{"formula": "LaTiSbO6", "sg": "P-31c", "xc": "r2SCAN", "Fröhlich α (electrons)": 4.49, "electron-polaron binding energy E_b [meV]": 300, "average ħω_LO [meV]": 65}